revPBE0 gives cubic RbLi2As [Fm-3m] a calculated band-gap energy of 2.7 eV.

r2SCAN-L predicts that L10 VPt (uniaxial [001] strain of +1%) has a calculated band-gap energy of 0.0 eV.

MN15 gives orthorhombic BaSO4 [Cmcm] a calculated band-gap energy of 8.8 eV.

HSE predicts that cubic ZrTiMoCu [F-43m] has a calculated band-gap energy of 0.0 eV.

r2SCAN+rVV10 gives Sc4GaN5 [I4/m] (on the lattice of Sc4InN5) a calculated band-gap energy of 1.0 eV.

r²SCAN predicts that tetragonal V2MoRh [P4/mmm] has a calculated band-gap energy of 0.0 eV.

DD-RSH-CAM gives monoclinic Mg3Zn3S2Te4 [Cm] a calculated band-gap energy of 2.7 eV.

In the lab, CuAlSe2 (I-42d) shows a band gap of 2.67 eV (direct). sX-LDA gives CuAu-ordered CuAlSe2 [P-4m2] a calculated band-gap energy of 1.9 eV.

WC predicts that tetragonal Sc2AlN3 [I4/mmm] ((001) biaxial strain, ε = +2%) has a calculated band-gap energy of 0.2 eV.

evGW0@r2SCAN gives Rb2SeSO5 [P1] a calculated band-gap energy of 7.3 eV.

GGA-PBEsol gives Hg3ZnSeTe3 [R3m] a calculated band-gap energy of 0.0 eV.

Measurements on In0.25Ga0.75As (alloy, F-43m) find a band gap of 1.18 eV (film, strained on GaAs, optical measurement). r2SCANh gives orthorhombic ordered In0.25Ga0.75As [Pmm2] a calculated band-gap energy of 1.1 eV.

rVV10 predicts that Al2HfN2 [R-3m] (on the lattice of Sc2HfN2) has a calculated band-gap energy of 0.0 eV.

HSE predicts that trigonal InGeCrF6 [P3] (uniaxial [11-20] strain of -1.5%) has a calculated band-gap energy of 3.5 eV.

HISS gives tetragonal ZrTi2N3 [P4/nmm] a calculated band-gap energy of 0.0 eV.

Measurements on unstrained TiRh3 (Pm-3m) find a band gap of 0 eV (a metal, no gap). HSE03 gives TiRh3 [Pm-3m] (+1.5% uniaxial strain along [111]) a calculated band-gap energy of 0.0 eV.

r²SCAN predicts that tetragonal Nb3Fe2Pd [P4/mmm] has a calculated band-gap energy of 0.0 eV.

RS-DDH gives trigonal YSbO2S [P3m1] a calculated band-gap energy of 2.8 eV.

WC predicts that tetragonal Co3CuAl4 [P4/mmm] has a calculated band-gap energy of 0.0 eV.

QSGW predicts that cubic CaZrH6 [Fm-3m] has a calculated band-gap energy of 6.2 eV.

r²SCAN gives orthorhombic Cu2GeSTe2 [Imm2] a calculated band-gap energy of 0.0 eV.

HSE gives chalcopyrite MgSnP2 a calculated band-gap energy of 2.1 eV.

HSE gives LiGaSTe [Cc] a calculated band-gap energy of 3.0 eV.

HSE06+D3(BJ) predicts that In2Ga2SSe3 [Pm] has a calculated band-gap energy of 1.4 eV.